DFT results

Within PBEsol ΔSCF on r2SCAN+rVV10 geometries, a surface O atom (bonded to Si, and to Ta of the adsorbate; 0.5 Å below the adsorbate-free surface's top heavy atom) beside reacted Ta(NMe2)5 (split into C8H24N4Ta (on O) and C2H6N (on Si)) on amorphous SiO2 after drying, with 1.4 free OH/nm² and exposed, strained Si centers (adsorbate coverage of 0.69 per nm²) (remark: its lab check passed, but had no case like this; one small patch, and a learned potential made the glass; the surface is metastable, as it has a lower form; other products may be lower) is found to have an EB(O 1s) (adsorbate-free surface E_vac = 0, calibrated to one experimental line) of 536.00 eV and a binding energy offset of the oxygen 1s photoemission peak from the substrate's own peak of -2.17 eV.